First-principles data

Compound  Case  Method  Remark  Most stable charge state [e]
interstitial Mo impurity in a-Si:H with hydrogen concentration of 10 at.%  Fermi level in the centre of the gap  r2SCAN+rVV10 on r2SCAN geometries  not checked against measurements; a learned potential made the glass; no lower charge was tried  0.00